Ba2HfZrO6 (Fm-3m), +1% (001) biaxial strain | DFT (LDA) | harmonic average of the effective mass of holes over crystal directions 1.176 m0 | strain energy 3.532 meV/atom | mean in-plane stress σ_∥ (positive = tensile) 3.888 GPa